r2SCAN meta-GGA predicts that Ba2SiO4 (P63) has a Wulff shape flatness of 1. r2SCAN meta-GGA predicts that Fe15Co12Cu2Ga3 (P-4m2) (remark: the magnetic order is undecided) has a total magnetic moment per atom of 0.0 Bohr magnetons per atom. HSE06 hybrid DFT predicts that Te2S (C2) has a calculated direct band gap of 1.43 eV. r2SCAN meta-GGA gives B5 C25 Cs4 (Amm2) a volume of 15 Å³/atom. r2SCAN meta-GGA predicts that the B2 Mn1(301) surface (Pnma) has a surface energy γ of 2.4 J m-2. r2SCAN+rVV10 gives Ir1 Os1 S2 Sb1 Te1 (P2_1) a volume of 18 Å³/atom. r2SCAN+rVV10, without spin-orbit coupling, averaged at 300 K, over all directions predicts that Bi1 Na1 O4 Ti1 (Pbcm) has a direction-averaged hole mass of 1.96 m_0. HSE06 hybrid DFT gives La2 O8 P1 Ta1 (P2_1) a heat of formation of -3.2 eV/atom. r2SCAN meta-GGA predicts that N1 Sc1 Ta1 (P6_3mc) has a crystallographic density D_x of 9.37 g/cm^3, a formation energy ΔE_cp relative to the most competing phases of 302 meV/atom, a cohesive energy of the solid of 6.75 eV/atom and a density of states at the Fermi level of 0.56 per eV per atom. HSE06 hybrid DFT gives Cd1 O7 Sn3 (P-1) a calculated direct band gap of 2.70 eV, a calculated E_gap with SO coupling of 2.55 eV, a crystallographic density D_x of 7.02 g/cm^3 and a formation energy ΔE_cp relative to the most competing phases of 63 meV/atom. r2SCAN+D4 gives TeSO5 (P-1) a total magnetic moment per atom of 0.0 Bohr magnetons per atom. HSE06 hybrid DFT predicts that As2 K1 Ta1 (P-4m2) has a calculated direct band gap of 1.16 eV. r2SCAN meta-GGA predicts that the Co2 Rh1(310) surface (Cmcm) has a surface energy γ of 2.2 J m-2. HSE06 hybrid DFT predicts that Ag3 As1 Se4 (Pmn2_1) has a calculated direct band gap of 0.89 eV and a calculated E_gap with SO coupling of 0.85 eV. r2SCAN meta-GGA gives Al1 Au1 Cu2 (I4/mmm) (NSP calculation) a heat of formation of -0.2 eV/atom. r2SCAN meta-GGA gives Si (P-3m1) a crystallographic density D_x of 2.17 g/cm^3, a formation energy ΔE_cp relative to the most competing phases of 113 meV/atom and a cohesive energy of the solid of 4.56 eV/atom. In experiments on Si (Fd-3m), the density is 2.3 g/cm³ (bulk). In experiments on Si (phase not stated), the cohesive energy is 108 kcal/mol (heat of atomization at 298 K). r2SCAN+rVV10 gives the Al1 Cl1 Ga2 H1 P3(001) surface (C2/m) a semi-local DFT ionization potential (IP) of 7.25 eV and an electron affinity (semilocal DFT) of 5.43 eV. r2SCAN meta-GGA predicts that Pd4 Rh4 Te1 Zn6 (P4mm) has a total magnetic moment per atom of 0.0 Bohr magnetons per atom. a learned potential, on slabs that it relaxed and DFT didn't predicts that SrH2Te2O8 (C2/c) has an area-weighted surface energy of the Wulff shape (MLIP-relaxed slabs, no DFT relaxation) of 0.48 J m-2, an area fraction of the dominant facet family in the Wulff shape (MLIP-relaxed slabs, no DFT relaxation) of 40 %, an equilibrium morphology flatness from MLFF-optimised slabs without DFT re-optimisation of 1.61, an equilibrium morphology elongation (slabs optimised with an ML potential, not with DFT) of 1.37 and a Wulff particle sphericity Ψ (surface slabs relaxed by a machine-learning force field, not DFT) of 0.86. r2SCAN meta-GGA predicts that Al10 Gd12 Mg3 O48 Si6 (R-3) has a volume of 11 Å³/atom. r2SCAN+D4 gives Hf2TaSe6 (P-31m) a bulk elastic modulus of 34 GPa. r2SCAN+rVV10 predicts that Ge1 Na2 P2 Sn1 (Pmn2_1) has a calculated band gap of 0.7 eV. the study of a defect in DD-RSH-CAM (with r2SCAN+rVV10's lattice and size correction) predicts that an interstitial H atom (H_i) in As7 Hg1 Na1 O18 (R3m) has a DD-RSH-CAM donor level of H_i below the conduction band minimum of 1.31 eV, a defect acceptor ionization energy E_A − E_V from DD-RSH-CAM of 3.97 eV, a distance of the deepest charge transition level from the closer band edge, calculated with DD-RSH-CAM of 1.31 eV and a H⁺ interstitial formation energy for E_F at the top of the valence band (DD-RSH-CAM, chemical potential set by H2 gas) of -2.46 eV. HSE06 hybrid DFT gives Al1 Fe1 N2 (I-42d) a calculated band gap of 3.2 eV. r2SCAN meta-GGA gives Mg2 O5 Sc2 (Pbam) a crystallographic density D_x of 3.89 g/cm^3, a formation energy ΔE_cp relative to the most competing phases of 119 meV/atom and a cohesive energy of the solid of 6.20 eV/atom. r2SCAN meta-GGA gives Au6 C8 Nb3 V9 (P31m) a volume of 12 Å³/atom. r2SCAN meta-GGA gives Al6 Ca1 Hg1 Li2 O24 Si6 (P-3) a shear modulus G of 26 GPa and an E of 71 GPa. r2SCAN meta-GGA predicts that calcium ferrite-type NaScTiO4 has a volume of 11 Å³/atom. r2SCAN+rVV10 predicts that Li2SnTeO6 (Pnn2) has a shear modulus G of 66 GPa and an E of 166 GPa. a learned potential, on a structure that the potential relaxed and DFT didn't gives Be1 Ca7 La16 O48 Sn8 (R3) a mean atomic volume of the structure optimised with a machine-learned potential and not with DFT of 14.09 Å³/atom, a formation energy from a machine-learning potential on its own relaxed structure without DFT relaxation of -3.152 eV/atom and a ML-potential decomposition energy (negative if stable, structure relaxed by the potential and not by DFT) of 61 meV/atom. r2SCAN meta-GGA gives F8 La2 Sn1 (R-3m) a crystallographic density D_x of 5.69 g/cm^3, a formation energy ΔE_cp relative to the most competing phases of 67 meV/atom and a cohesive energy of the solid of 5.52 eV/atom. r2SCAN meta-GGA gives Mn2 Si1 W1 (Fm-3m) a total magnetic moment per atom of 0.0 Bohr magnetons per atom.